| Formula | Case | Theory | Remark | Result |
|---|---|---|---|---|
| near-interfacial In_i defect in an a-HfO2/a-In3GaZn2O8 stack | 1.0 Å into the amorphous HfO2 from interface 1, bonded to 4 O at charge +3, bonded to 1 In + 3 O at charge +1 | HSE06 | one site in one model; a metastable level; includes a wider rearrangement of the stack; not converged with the cell's size; this method missed its lab check; includes rebonding | vertical defect level above the valence band edge of amorphous In3GaZn2O8, charge state +2 to +1 2.45 eV; E_relax after vertical transition (+2 → +1) 1.13 eV; vertical defect level above the valence band edge of amorphous In3GaZn2O8, charge state +1 to +2 0.31 eV; E_relax after vertical transition (+1 → +2) 1.01 eV; configuration coordinate displacement ΔQ for the +2/+1 transition 8.1 amu^½ Å |
| near-interfacial O_i defect in an a-Al2O3/a-In3GaZn2O8 stack | 7.3 Å into the amorphous In3GaZn2O8 from interface 2, bonded to 1 In + 1 O + 1 Zn at charge +2, bonded to 2 In + 2 Zn at charge -2 | HSE06 | one site in one model; a metastable level; this method missed its lab check; includes rebonding | vertical defect level above the valence band edge of amorphous In3GaZn2O8, charge state +1 to 0 2.47 eV; E_relax after vertical transition (+1 → 0) 1.42 eV; vertical defect level above the valence band edge of amorphous In3GaZn2O8, charge state 0 to +1 -0.10 eV; E_relax after vertical transition (0 → +1) 1.15 eV; configuration coordinate displacement ΔQ for the +1/0 transition 7.8 amu^½ Å |